First-principles data

compound & space group & system & theory & remark & result \\
\hline
monoclinic hafnium oxide & P2_1/c & Ti in an interstitial position, μ_tot(q = 0) = 0 μB, μ_tot(q = -1) = 1 μB & DD-r2SCAN & the spin is unsure; a lower electronic state was found; from an extrapolated curve; such values missed their lab check & relaxation energy (charge -1, from the geometry of charge 0) 1.12 eV; Huang Rhys factor (charge -1, from the geometry of charge 0) 40 \\
CH3 adsorbed on bare C54-TiSi2(001) & - & coverage 0.64 per nm², intact & rev-vdW-DF2 & not checked against measurements; the thin slab distorts; the surface is metastable, as it has a lower form & adsorption energy (negative if bound) -2.31 eV \\
amorphous MoO3 with 4.1 OH/nm² (model of the native oxide on Mo) & - & reaction C3H9Si* + H2 → C3H10Si + H* at a full inhibitor layer of (dimethylamino)trimethylsilane (bound by SiMe3(NMe2) + H* → SiC3H9* + C2H7N; 2.7 per nm²), surface cell area 1.46 nm² & r2SCAN+rVV10 & this method missed its lab check on layers' densities and losses; one patch of a glass that a learned potential made & activation barrier (from the adsorbed state) 2.38 eV; transition-state energy (relative to the separated reactants) 2.38 eV; reaction energy (from the separated reactants to the adsorbed products) 1.09 eV; reaction energy (from the separated reactants to the separated products) 1.60 eV; reaction energy (from the separated reactants to the separated products, with the surface annealed) 1.14 eV; desorption energy of the gaseous product 0.51 eV \\
wz-GaN:Sc (50 at.% of cations) with Sc in unbroken [0001] columns & - & stress-free conditions, Ga24Sc24N48 computational cell, 48 formula units reversing polarization by the lowest-barrier unconstrained path located & DFT-PBEsol & not checked against measurements & switching barrier 57.3 meV per formula unit \\
gas-phase reaction Zr(OH)4 → Zr(OH)3 + OH & - & - & ωB97M(2)//PBE0-D3(BJ) & not checked against measurements & bond dissociation enthalpy at 298 K 517.5 kJ/mol \\
ordered Hf0.5Zr0.5O2 & P-1 & Al in an interstitial position, alloy with an ordered atomic arrangement & r2SCAN with HSE06 band edges & a lower state may be missing; the host's gap may be too narrow & transition level above valence band (+3/+1) 4.36 eV; transition level below conduction band (+3/+1) 1.02 eV \\
gaseous Mo(C2H5)Cp(CO)2 & - & - & ωB97X-D3(BJ) & - & dipole moment 3.97 D \\
zinc-blende gallium arsenide & - & Co substituting for Ga, charge state -1, 3 unpaired electrons, free-carrier scattering neglected, defect concentration 1 × 10²⁰ cm⁻³ & HSE06 (partly with r2SCAN force constants) + T-matrix and Boltzmann transport & the same calculation in r2SCAN missed its lab check on dopants that give free carriers; the defect's scattering is probably a little low; leaves out scattering by the defect's spin or reorientation; the change in the bonds probably reaches beyond the atoms calculated & reduction of the lattice thermal conductivity at 300 K 12 %; added thermal resistivity at 300 K 3.0 m K/kW \\